Calculated properties

PET-OMAD-S (machine-learned potential) gives a W_V center (site 2 of 8) in monoclinic CoIrV2Ge2 (Pm, no. 6) (1 of 16 replaced) a substitution energy of 1.10 eV.
HSE06 gives Be substituting for Fe in rhombohedral BiFeO3 (R3c) (1 in 8) (remark: doubtful: it includes the strain energy of another functional's geometry) a substitution energy of 0.94 eV.
SevenNet-0 (machine-learned potential) predicts that Cl substituting for C (site 4 of 4) in Ta2TiC3 (P-3m1) (1 in 24) has a substitution energy of 1.86 eV.
PBEsol gives a Fe_Ni center in orthorhombic NiTi4C2 (Cmcm, no. 63) (1 of 6 replaced) a substitution energy of 0.48 eV.
LDA gives a S_Te center (3-fold site) in rhombohedral SnSb2Te4 (R-3m, no. 166) (1 of 16 replaced) (remark: doubtful: it includes the strain energy of another functional's geometry) a substitution energy of -0.17 eV.
HSE06 gives a S_Se center (next to 3 Ba, 2 Ca and 1 Sr) in monoclinic CaSrBa2Se4 (P2/m, no. 10) (1 of 24 replaced) a substitution energy of -0.03 eV.
PBEsol predicts that In substituting for Ge (site 1 of 3) in Ge3Si3C4 (Imm2) (1 in 15) (remark: doubtful: it relaxed to a cell whose proportions differ from the given one's by over 8%) has a substitution energy of 0.62 eV.
r2SCAN predicts that a Sn_Bi center in a sheet of In2Bi2Sb2Te9 (1 of 4 replaced) (remark: doubtful: it includes the strain energy of another functional's geometry) has a substitution energy of 0.24 eV.
r2SCAN predicts that a Ru_Co center in orthorhombic SnCo2La5 (Fmmm, no. 69) (1 of 8 replaced) (remark: doubtful: it includes the strain energy of another functional's geometry) has a substitution energy of -0.94 eV.
HSE06 gives a Sb_Sc center in NiAs-type scandium monotelluride (1 of 18 replaced) (remark: doubtful) a substitution energy of 3.66 eV.
HSE06 gives a Bi_Rh center in rhombohedral RhMgF6 (R-3, no. 148) (1 of 4 replaced) (remark: doubtful: it includes the strain energy of another functional's geometry) a substitution energy of -1.37 eV.
MS1 gives a Nb_Zr center in tetragonal Rh4ZrMg2Ge (P4/mmm, no. 123) (1 of 4 replaced) a substitution energy of 1.22 eV.
LDA predicts that Au substituting for W in WAlO4 (C2/m) (1 in 6) (remark: doubtful: it includes the strain energy of another functional's geometry) has a substitution energy of 7.63 eV.
vdW-DF2 predicts that S substituting for O (next to 6 Ba) in Ba3NiO5 (I4/mcm) (1 in 20) (remark: doubtful: it includes the strain energy of another functional's geometry) has a substitution energy of 2.12 eV.
optPBE-vdW gives a Zn_Nb center in cation-ordered rock salt lithium orthoniobate (1 of 4 replaced) a substitution energy of 10.68 eV.
HSE06 gives Hf substituting for La in MgLa2GeO6 (R-3) (1 in 8) (remark: doubtful: it includes the strain energy of another functional's geometry) a substitution energy of 4.33 eV.